{"compound": "TiW3Al2C2", "space_group": "P3m1", "system": "Mo substituting for W (site 2 of 3), 1 in 12", "method": "MACE-MPA-0 (machine-learned potential)", "substitution energy [eV]": -0.36}
{"compound": "orthorhombic CdTe", "space_group": "Imm2", "system": "As dopant on a Te site, (110)-oriented, in-plane biaxial strain of +1%, 1 of 16 sites doped", "method": "DFT-PBE", "substitution energy [eV]": 1.34}
{"compound": "ZnSb2O4", "space_group": "P42/mbc", "system": "Cd substituting for Zn, 1 in 4", "method": "r²SCAN+rVV10", "substitution energy [eV]": 0.95}
{"compound": "tetragonal ordered AlP0.5As0.25Sb0.25", "space_group": "P-42m", "system": "C dopant on a P site, 1 in every 8 substituted", "method": "SevenNet-0 (machine-learned potential)", "substitution energy [eV]": 1.99}
{"compound": "trigonal Mg2HgS2Se", "space_group": "P3m1", "system": "Bi dopant on a Se site, 1 in every 4 substituted", "method": "SevenNet-0 (machine-learned potential)", "substitution energy [eV]": 1.47}
{"compound": "cubic Na2CdPb", "space_group": "F-43m", "system": "Sn dopant on a Cd site, 1 in every 8 substituted", "method": "DFT-PBE", "remark": "doubtful: it includes the strain energy of another functional's geometry", "substitution energy [eV]": 0.31}
{"compound": "orthorhombic YAlO3", "space_group": "Imma", "system": "Ca dopant on an Y site, 1 in every 8 substituted", "method": "PET-OMat-S (machine-learned potential)", "substitution energy [eV]": 2.43}
{"compound": "rhombohedral CSi3", "space_group": "R3m", "system": "B dopant on a Si site (next to 1 C), 1 in every 21 substituted", "method": "DFT (LDA)", "remark": "doubtful: it includes the strain energy of another functional's geometry", "substitution energy [eV]": -1.01}
{"compound": "trigonal ordered In0.75Ga0.25Se0.75S0.25", "space_group": "P3m1", "system": "Sb dopant on a S site, ε_biaxial = -3%, strain plane (0001) in the ordered-cell basis, doping level 1/4", "method": "PBE+D3(BJ)", "substitution energy [eV]": 2.46}
{"compound": "ilmenite-type ZnSnO3", "space_group": "R-3", "system": "Cu substituting for Zn, 1 in 8", "method": "DFT-PBEsol", "substitution energy [eV]": 2.46}
{"compound": "rhombohedral Ga5AlN6", "space_group": "R3", "system": "As dopant on a N site (site 2 of 4), 1 in every 24 substituted", "method": "SevenNet-l3i5 (machine-learned potential)", "substitution energy [eV]": 3.76}
{"compound": "tetragonal Li2MgBi", "space_group": "P4/mmm", "system": "Sb dopant on a Bi site, 1 in every 8 substituted", "method": "PET-OMat-S (machine-learned potential)", "substitution energy [eV]": -0.34}
{"compound": "cubic Nb", "space_group": "Im-3m", "system": "substitutional Hf, 1 in every 32 substituted", "method": "SevenNet-0 (machine-learned potential)", "substitution energy [eV]": 0.25}
{"compound": "ZrSnS2Se2", "space_group": "P3m1", "system": "Br substituting for S (next to 3 Sn), 1 in 8", "method": "PET-OMat-S+D3(BJ) (machine-learned potential)", "substitution energy [eV]": -0.28}
{"compound": "trigonal Cs2PdC2", "space_group": "P-3m1", "system": "Ga dopant on a C site, 1 in every 12 substituted", "method": "DFT-PBEsol", "remark": "doubtful: it includes the strain energy of another functional's geometry", "substitution energy [eV]": 2.52}
{"compound": "rhombohedral ordered Ga0.2Al0.8N", "space_group": "R3m", "system": "Ge dopant on a Ga site, 1 in every 4 substituted", "method": "DFT-PBEsol", "substitution energy [eV]": 2.15}
{"compound": "monoclinic ordered In0.2Ga0.8Sb", "space_group": "Cm", "system": "Hg dopant on a Ga site (site 3 of 4), 1 in every 12 substituted", "method": "PBE+D3(BJ)", "remark": "doubtful: it includes the strain energy of another functional's geometry", "substitution energy [eV]": 0.78}
{"compound": "cubic ordered Ta0.5Nb0.5Co2", "space_group": "F-43m", "system": "Zn dopant on a Co site, 1 in every 16 substituted", "method": "DFT-PBEsol", "substitution energy [eV]": 0.26}
{"compound": "orthorhombic V3GeN", "space_group": "Cmcm", "system": "B dopant on a N site, 1 in every 6 substituted", "method": "DFT-PBEsol", "substitution energy [eV]": 2.12}
{"compound": "Co4GeSi3", "space_group": "R3", "system": "Sn substituting for Ge, 1 in 4", "method": "PET-OMat-S+D3(BJ) (machine-learned potential)", "substitution energy [eV]": 1.34}
{"compound": "orthorhombic La2Ti2O7", "space_group": "Cmc21", "system": "Fe dopant on a Ti site (site 2 of 2), 1 in every 8 substituted", "method": "DFT-PBEsol", "substitution energy [eV]": 6.18}
{"compound": "tetragonal TaAs", "space_group": "I41md", "system": "P dopant on an As site, 1 in every 18 substituted", "method": "DFT-PBEsol", "substitution energy [eV]": -0.77}
{"compound": "hexagonal KMo3Se3", "space_group": "P63/m", "system": "S dopant on a Se site, 1 in every 12 substituted", "method": "r²SCAN+D3(BJ)-ATM", "substitution energy [eV]": -0.34}
{"compound": "trigonal Ga3AsSb2", "space_group": "P3m1", "system": "S dopant on a Sb site (site 2 of 2), 1 in every 8 substituted", "method": "PET-MAD-S 1.6 (machine-learned potential)", "substitution energy [eV]": -0.22}
{"compound": "tetragonal BaCu2As2", "space_group": "I4/mmm", "system": "Co dopant on a Cu site, 1 in every 10 substituted", "method": "DFT (LDA)", "remark": "doubtful: it includes the strain energy of another functional's geometry", "substitution energy [eV]": -0.22}
{"compound": "orthorhombic AgTlSe", "space_group": "Pnma", "system": "As dopant on a Se site, 1 in every 8 substituted", "method": "DFT-PBE", "substitution energy [eV]": 1.32}
{"compound": "trigonal In3Ga2AlAs6", "space_group": "P3m1", "system": "Te dopant on an As site (site 6 of 6), 1 in every 18 substituted", "method": "DFT (r2SCAN)", "remark": "doubtful: it includes the strain energy of another functional's geometry", "substitution energy [eV]": 0.88}
{"compound": "tetragonal ordered Ga0.5Al0.5P", "space_group": "P-4m2", "system": "Zn dopant on a Ga site, 1 in every 8 substituted", "method": "DFT (r2SCAN)", "remark": "doubtful", "substitution energy [eV]": 1.16}
{"compound": "chalcopyrite LiGaTe2", "space_group": "I-42d", "system": "Al substituting for Ga, 1 in 10", "method": "DFT (r2SCAN)", "substitution energy [eV]": -0.44}
{"compound": "MgAu2Al", "space_group": "P63/mmc", "system": "Sn substituting for Al, 1 in 8", "method": "PET-OMAD-S (machine-learned potential)", "substitution energy [eV]": 0.76}
{"compound": "HfZrO4", "space_group": "I41/a", "system": "Y substituting for Zr, 1 in 4", "method": "WC", "remark": "doubtful: it includes the strain energy of another functional's geometry", "substitution energy [eV]": 2.26}
{"compound": "trigonal Hf3S4Se2", "space_group": "P-3m1", "system": "P dopant on a Se site, 1 in every 8 substituted", "method": "PBE+D3(BJ)", "substitution energy [eV]": 2.10}